How well do first-principles methods describe CsCl-type RhAl?

### Density
| source | value | notes |
|---|---|---|
| PBE | 7.978 g/cm³ | calculated |
| LDA | 8.373 g/cm³ | calculated |
| r2SCAN | 8.17 g/cm³ | calculated |
| PBEsol | 8.214 g/cm³ | calculated |
| lab | 8.1 g/cm³ | X-ray |